DFT results

Q: What does DLPNO-CCSD(T)/CBS//B3LYP-D4 plus ωB97M-V/SMD solvation give for the aqueous cleavage of the B-O bond of B(OH)2-OB(OH)2 (a cluster model of B2O3) by OH⁻ (3 further explicit waters, etchant at 1 mol/L, associative path) (remark: this method missed its lab check)?
A: The Gibbs free energy of the reactant complex relative to the separated reactants at 25 °C is -14.7 kJ/mol, the Gibbs free energy difference ΔG at 25 °C of transition state 1 (B-O formation accompanied by H transfer) with respect to the sum of the isolated reactants is 26.4 kJ/mol, the Gibbs free energy change for forming the intermediate adduct from the separated reactants at 25 °C is -26.3 kJ/mol, the G(TS2) − G(separated reactants) for the B–O bond-breaking step at 25 °C is 20.0 kJ/mol and the relative Gibbs energy of the post-reaction complex (25 °C, separated reactants as zero) is -23.7 kJ/mol.

Q: What does ωB97M-V//ωB97X-D3(BJ) give for the gas-phase ion-pair formation e⁻ + ZnMe2(thf) → ZnMe(thf)⁺ + CH3⁻ + e⁻ (thf: tetrahydrofuran) (remark: not checked against measurements)?
A: The thermodynamic energy threshold E$_{thr}$ at 0 K is 8.06 eV.

Q: What does PBEsol (partly with r2SCAN force constants) + T-matrix and Boltzmann transport give for Ba on Mg's site in MgO (space group Fm-3m) (neutral) (remark: the same calculation in r2SCAN missed its lab check)?
A: The defect density required to reduce the lattice thermal conductivity by 10% at 300 K is 1.3e+19 cm^-3 and the defect density required to reduce the lattice thermal conductivity by 50% at 300 K is 1.9e+20 cm^-3.

Task: estimate the optB88-vdW//r2SCAN+rVV10 result for trimethylaluminium adsorbed on a full inhibitor layer of bis(dimethylamino)dimethylsilane (bound by SiMe2(NMe2)2 → SiC6H17N2* + ½ H2; 1.9 per nm²), less one molecule per cell, on clean Ru(0001) surface (1.57 nm² cell) (remark: not checked against measurements).
Answer: molecular ΔE$_{ads}$ (negative for binding) -1.61 eV

Task: estimate the DFT-r2SCAN result for polar Pca2₁ Hf$_{0.5}$Zr$_{0.5}$O$_{2}$ containing Y on 12.5% of cation sites together with compensating O-site vacancies on 3.12% of O sites (stress-free, one quasi-random Hf14Zr14Y4O62 cell).
Answer: cell parameter a 5.273 Å, cell length b 5.090 Å and unit-cell dimension along the c axis 5.140 Å

Q: What does rev-vdW-DF2//r2SCAN+rVV10 give for the reaction OH* + EtOH → OEt* + H2O (EtOH = ethanol) on β-Si3N4(0001) with 6.0 OH and 6.0 NH per nm² (1.50 nm² cell) (remark: not checked against measurements; the slab has a lower form)?
A: The adsorbed-product state energy with respect to the isolated reactants is -0.54 eV, the energy of the separated products relative to the separated reactants is -0.08 eV and the energy required to desorb the gaseous product is 0.45 eV.

Q: What does DFT-r2SCAN give for a suspended 0.65 nm diameter [100]-oriented nanowire of cubic Al$_{3}$Sc (space group Pm$\bar{3}$m) (8 atoms per repeat, as Al6Sc2, 300 K, current along the wire) (remark: not checked against measurements; another spin state competes)?
A: The Sharvin conductance is 3.84 G₀, the specific ballistic conductance G$_{b}$/A is 0.890 ×10¹⁵ S/m², the ratio of ballistic conductance per cross-sectional area to that of the bulk is 1.53 and the conductivity ratio σ/σ$_{bulk}$ assuming equal, constant relaxation times is 0.805.

Task: estimate the LAK on r2SCAN geometries result for an In atom (neighbours O at 2.08, 2.15, 2.16, 2.22 and 2.25 Å; nearest metal In at 3.00 Å; 2.14 Å from the defect) at an O vacancy (charge +1; the missing O was bonded to 3 In; nearest metals In at 2.1 Å, In at 2.1 Å, In at 2.5 Å, Zn at 2.9 Å and In at 3.3 Å) in a-InGaZnO (In:Ga:Zn = 4:2:3) (remark: a learned potential made the glass; it may ionize in a larger cell; this form is never the stable one in HSE06).
Answer: local s spin magnetization inside the PAW sphere 0.035 electrons, p component of the local spin magnetization in the PAW sphere 0.035 electrons and spin-up minus spin-down d occupation in the atom's PAW sphere 0.009 electrons